formula & space group & functional & result \\
\hline
SnY₄SeS₂ & P2/m, no. 10 & r²SCAN & unscreened Drude plasma energy 3.45 eV; smallest principal Drude plasma energy ħω_p 3.21 eV; lowest plasmon energy 16.55 eV; fraction of incident sunlight absorbed by an opaque specimen 55 %; daylight transmission at 10 nm thickness 46 %; hyperbolic bandwidth 0.00 eV \\
FeSb(PO4)2 & P21/m & r2SCAN+U+rVV10 & ΔHf -2.10 eV per atom \\
PaCl3 & Cmcm & r2SCAN+rVV10 & nearest-neighbour bond length d(Pa–Cl) 2.73 Å \\
Ra₂CmO₄ & Pbam, no. 55 & r²SCAN & electron DOS mass mde 3.6 m_0; conduction-band effective DOS at 300 K 1.7e+20 cm^-3; energy separation to the next conduction band of the same spin 0.09 eV; effective mass of holes 4.3 m_0; hole DOS effective mass 8.2 m_0; effective valence band density of states (300 K) 5.9e+20 cm^-3 \\
CeRb₂Te₃O₁₂ & R3̄m, no. 166 & HSE & calculated E_gap 3.40 eV \\
LaS₃H₃ & P6₃/m, no. 176 & r²SCAN & La 5d PDOS per atom integrated over occupied states 1.7; La 4f PDOS per atom integrated over occupied states 0.2; band center ε_4f − E_VBM of occupied La states -1.53 eV; H 1s PDOS per atom integrated over occupied states 0.5; band center ε_1s − E_VBM of occupied H states -5.03 eV; S 3p PDOS per atom integrated over occupied states 4.6 \\
GaSb₂O₆ & P4₂/mnm, no. 136 & r²SCAN & C_abs/V of a small sphere in water (400–700 nm) 3.3 μm²/μm³; C_abs/V of a small sphere in water (700–1350 nm) 27 μm²/μm³ \\
TiSc₂Rb₃Te₆ & C2/m, no. 12 & r2SCAN+rVV10 & ΔHf -1.32 eV per atom \\
Ir₄Ca₃Ge₄ & I4̄3m, no. 217 & r²SCAN & ΔHf -0.75 eV per atom \\
ZnAu₄ & I4/m, no. 87 & r²SCAN & C_abs/V of a small sphere in water (400–700 nm) 30 μm²/μm³; C_abs/V of a small sphere in water (700–1350 nm) 0.81 μm²/μm³ \\
SnRuMnTi & I4̄m2, no. 119 & r²SCAN & mean Bader atomic volume of titanium 10.5 Å^3; mean Bader atomic volume of manganese 13.2 Å^3; mean Bader atomic volume of ruthenium 20.6 Å^3; mean Bader atomic volume of tin 18.9 Å^3 \\
HfPd8Zn2 & C2/m & r²SCAN & Hf 5d PDOS per atom integrated over occupied states 2.6; EF-referenced center of mass of the occupied Hf 5d partial DOS -3.43 eV; Pd 4d PDOS per atom integrated over occupied states 9.4; EF-referenced center of mass of the occupied Pd 4d partial DOS -2.94 eV; Zn 3d PDOS per atom integrated over occupied states 10; EF-referenced center of mass of the occupied Zn 3d partial DOS -7.25 eV \\
BaCu2Se2 & I4/mmm & r2SCAN shifted to the HSE06 gap & index of refraction at 589 nm for light polarized perpendicular to the c-axis 3.02; refractive index for 589 nm light polarised parallel to the c-axis 3.68 \\
Ga₂CuSc₃ & P4/mmm, no. 123 & r²SCAN & imaginary part of the dielectric constant due to interband transitions at 0.5 eV 35; imaginary part of the dielectric constant due to interband transitions at 0.75 eV 23; imaginary part of the dielectric constant due to interband transitions at 1 eV 21; imaginary part of the dielectric constant due to interband transitions at 1.25 eV 26; imaginary part of the dielectric constant due to interband transitions at 1.5 eV 26; imaginary part of the dielectric constant due to interband transitions at 2 eV 23 \\
Pu₂YTl₃Se₆ & C2/m, no. 12 & r2SCAN+rVV10 shifted to the HSE06 gap & calculated onset–gap separation (E_onset − E_gap) 0.12 eV; direct absorption edge (α = 10 μm⁻¹) 3.21 eV; direct absorption coefficient at 589 nm 1.1 per μm; maximum theoretical PV efficiency for a 0.5-micrometer-thick absorber (direct absorption only) 18.1 % \\
Sn₄SrSe₆ & P1, no. 1 & r2SCAN+rVV10 & second-order elastic constant C45 -0.2 GPa; second-order elastic constant C46 2.3 GPa; second-order elastic constant C56 -3.2 GPa \\